Simulation summary

| Compound | Space group | System | Functional | Remark | Result |
|---|---|---|---|---|---|
| ZrGeO4 (zirconium germanate) | Cmmm | - | SevenNet-l3i5 (machine-learned potential) | - | formation energy -2.38 eV per atom |
| Mo2VN3 | Amm2 | - | WC | doubtful: it includes the strain energy of another functional's geometry | formation energy -1.02 eV per atom |
| Y2S2Se | Immm | on the lattice of Sc2S2Se | r²SCAN | - | computed band-gap energy 1.46 eV |
| LiRuBr4 | I-4 | - | SevenNet-0 (machine-learned potential) | - | formation energy -0.69 eV per atom |
| PbBiF5 | C2/c | - | r²SCAN | - | average volume per atom 21.0 Å³/atom |
| Rb3In2I5 | C2/m | - | PBEsol | - | formation energy -1.20 eV per atom |
| Pb3Sn3S4Se2 | P3m1 | +2% uniaxial strain along [0001], other dimensions held | r²SCAN | - | lowest Γ-point phonon frequency excluding acoustic modes (imaginary reported as negative) 20.88 cm-1 |
| Mo3S3Se2Te | Cm | -1.5% biaxial strain in the (001) plane | r²SCAN+D3(BJ) | - | average volume per atom 19.7 Å³/atom |
| Hf2SSeTe2 | P3m1 | - | optB88-vdW | without LO-TO splitting | top zone-centre optical mode 274 cm-1 |
| ZrIrZnIn | F-43m | +2% uniaxial strain along [110], other dimensions held | optB88-vdW | - | computed band-gap energy 0.00 eV |
| RbTaSI2Cl2 | C2 | - | r²SCAN | - | Voigt–Reuss–Hill shear modulus 4.14 GPa; polycrystalline Young's modulus (Hill) 10.38 GPa; maximum zone-centre phonon frequency ω_max of the modelled cell 470.0 cm-1; ν_H 0.254; longitudinal sound velocity v_l (polycrystalline) 1.754 km/s; polycrystalline transverse sound velocity 1.007 km/s |
| Ga3AlPAs3 | P3m1 | - | r²SCAN | - | computed direct band gap 1.289 eV |